Formula & Case & Method & Remark & Result \\
\hline
β-Si3N4(0001) with 6.0 F and 6.0 NH per nm² & surface F atom (bonded to Hf of the adsorbate; accepting an H bond from N; 0.6 Å above the adsorbate-free surface's top heavy atom) beside reacted Hf(OMe)4 (turned into C4H12FHfO4 (with F from the slab, on Si)), surface coverage 0.67 nm⁻² & r2SCAN+rVV10 & other products may be lower & d(F–Hf_ads) 2.00 Å; hydrogen-bond distance to the H of the donor N–H group 1.84 Å \\
fluorinated monoclinic HfO2(001), with 7.6 bridging F per nm² & F atom (bonded to Hf of the surface) of reacted HF (split into F (on Hf) and H (on O)), coverage 0.95 per nm² & r2SCAN+rVV10 & one of several forms of this termination; the surface is metastable, as it has a lower form; other products may be lower & r(F_ads–Hf_surf) 1.92 Å; vertical distance above the highest heavy atom of the adsorbate-free surface 0.8 Å \\
(2×2)-O/Ru(0001) (0.25 ML, hcp hollow) & F atom (bonded to Hf, and to Ru of the surface; one of 2 alike) of intact adsorbed HfF4, surface coverage 0.99 nm⁻² & r2SCAN+rVV10 & - & F–Hf bond length 2.03 Å; r(F_ads–Ru_surf) 2.36 Å; vertical distance above the highest heavy atom of the adsorbate-free surface 1.1 Å \\
hafnon (HfSiO4) & vacancy–F complex (V_O–F_O), charge state -2, Cs symmetry & HSE06 at r2SCAN's lattice & - & smallest bond length r(F–Hf) at the defect centre 2.069 Å \\
Si(100)-(2×1), with one Cl on each dimer atom & F atom (in F4Hf; bonded to Hf, and to Si of the surface) of reacted HfF4 (turned into ClF4Hf (with Cl from the slab, on Si)), coverage 0.85 per nm² & r2SCAN+rVV10 & other products may be lower & F–Hf bond length 2.36 Å; r(F_ads–Si_surf) 1.65 Å; vertical distance above the highest heavy atom of the adsorbate-free surface -0.4 Å \\